Computed values

| crystal | case | functional | remark | result |
|---|---|---|---|---|
| dried amorphous SiO2, with strained, exposed Si and 1.4 free OH per nm² | surface Si atom (bonded to 3 O, and to C of the adsorbate; 1.4 Å below the adsorbate-free surface's top heavy atom) beside reacted AlEt3 (split into C4H10Al (on O) and C2H5 (on Si)), coverage 0.69 per nm² | r²SCAN+rVV10 | one small patch, and a learned potential made the glass; the surface is metastable, as it has a lower form; other products may be lower | smallest bond length d(Si–O) 1.62 Å; largest bonded Si–O distance 1.65 Å; d(Si–C_ads) 1.84 Å |
| gaseous trimethoxy(methyl)silane (SiMe(OMe)3) | Si atom (bonded to 3 O and C), isolated gas-phase molecule | r²SCAN+rVV10 | - | smallest bond length d(Si–O) 1.63 Å; largest bonded Si–O distance 1.64 Å; d_Si-C 1.85 Å |
| gaseous tris(tert-butoxy)(hydroxy)silane (Si(OH)(OtBu)3) | Si atom (bonded to 4 O), isolated gas-phase molecule | r²SCAN+rVV10 | - | smallest bond length d(Si–O) 1.62 Å; largest bonded Si–O distance 1.64 Å |
| hydroxylated monoclinic HfO2(-111), with 2.3 terminal OH and 2.3 bridging OH per nm² | Si atom (bonded to 4 O, and to 2 O of the surface) of intact adsorbed Si(OEt)4, coverage 0.76 per nm² | r²SCAN+rVV10 | - | smallest bond length d(Si–O) 1.70 Å; largest bonded Si–O distance 1.83 Å; smallest r(Si–O) to a substrate atom 1.83 Å; d$_{max}$(Si–O) to the surface 1.85 Å; height relative to the topmost heavy atom of the surface before adsorption 0.6 Å |
| Ir(111)-(2×2) with 0.25 ML of O in fcc sites | Si atom (in C6H15O3Si; bonded to 3 O, and to O of the surface) of reacted Si(OEt)4 (split into C6H15O3Si (on Ir and O) and C2H5O (on Ir)), surface concentration Γ = 0.98 nm⁻² | r²SCAN+rVV10 | other products may be lower | smallest bond length d(Si–O) 1.63 Å; largest bonded Si–O distance 1.70 Å; silicon–oxygen bond distance to the surface 1.59 Å; height relative to the topmost heavy atom of the surface before adsorption 1.8 Å |
| (2×2)-O_hcp/Ru(0001) at θ_O = 0.25 | Si atom (bonded to 4 O) of intact adsorbed Si(OEt)4, surface concentration Γ = 0.99 nm⁻² | r²SCAN+rVV10 | - | smallest bond length d(Si–O) 1.61 Å; largest bonded Si–O distance 1.66 Å; height relative to the topmost heavy atom of the surface before adsorption 2.2 Å |
| Si(100)-(2×1) with the dangling bond of every dimer atom saturated by one H | Si atom (in C6H15O3Si; bonded to 3 O, and to Si of the surface) of the adsorbed product of the step Si-H* + Si(OEt)4 → Si-Si(OEt)3* + EtOH, surface concentration Γ = 0.85 nm⁻² | r²SCAN+rVV10 | the product may have lower forms | smallest bond length d(Si–O) 1.63 Å; largest bonded Si–O distance 1.64 Å; Si–Si bond length to the surface 2.35 Å; height relative to the topmost heavy atom of the surface before adsorption 2.2 Å |